At the LDA level, Cd3HgSn4Se4 (space group #156) shows a calculated band gap of 0.00 eV.
At the B3PW91 level, In6P5As (space group #115) shows a calculated band gap of 1.45 eV.
According to LDA, Sn2SSe3 (space group #2) has a calculated band gap of 0.32 eV.
At the HSE06 level, MgTiO3 (space group #63) (keeping the MgSiO3 lattice) shows a calculated band gap of 3.18 eV. Experiment gives unstrained MgTiO3 (geikielite, R-3) a band gap of 3.7 eV.
At the GW (G₀W₀@HSE06) level, CaZnSi2N4 (space group #82) shows a calculated band gap of 4.61 eV.
At the evGW0@r2SCAN level, SrSnS2 (space group #166) shows a calculated band gap of 2.12 eV.
At the PBE0+SOC level, CsCuSe (space group #63) (+1.2% uniaxial strain parallel to [100]) shows a calculated band gap of 3.40 eV.
According to HSE03, Sc2SiGeO7 (space group #8) has a calculated band gap of 6.18 eV.
According to WC, TaPd5 (space group #65) (ε_biax = +0.8% in the (010) plane) has a calculated band gap of 0.00 eV.
According to LDA, HfZr2SiO8 (space group #121) has a calculated band gap of 3.99 eV.
At the PBEsol level, Ir3In2Al (space group P4/mmm) (+1.2% biaxial strain in the (001) plane) shows a calculated band gap of 0.00 eV.
According to HSE06, Zr2TaSiC4 (space group #156) (ε_biax = +3% in the (11-20) plane) has a calculated band gap of 0.00 eV.
According to OFR2, Ta3Al5 (space group Fmm2) has a calculated band gap of 0.00 eV.
At the HSE06 level, PbZn5S4Te2 (space group #8) (keeping the HgZn5S4Te2 lattice) shows a calculated band gap of 2.04 eV.
According to r2SCAN0, ZrTe2S6 (space group #12) (ε_biax = -1% in the (001) plane) has a calculated band gap of 2.13 eV.
According to LDA, Mn2AsPSe8 (space group #2) has a calculated band gap of 0.00 eV.
At the PBEsol level, Pb3ZnSeTe3 (space group #38) shows a calculated band gap of 0.51 eV.
According to HSEsol, Sr2AlNbO6 (space group Fm-3m) has a calculated band gap of 4.54 eV.
At the revPBE0 level, Ba2SSe (space group #166) shows a calculated band gap of 3.72 eV.
According to GW (G₀W₀@PBE), GeSi3 (space group #115) has a calculated band gap of 0.80 eV.
According to HSE06, Rh4Ni (space group #87) (under 2.5 GPa) has a calculated band gap of 0.00 eV.
According to optB88-vdW, Co4Rh (space group #87) has a calculated band gap of 0.00 eV.
At the rSCAN level, Zr6PtSi2 (space group #189) shows a calculated band gap of 0.00 eV.
At the HSE06 level, SnSc4Se7 (space group #164) shows a calculated band gap of 1.24 eV.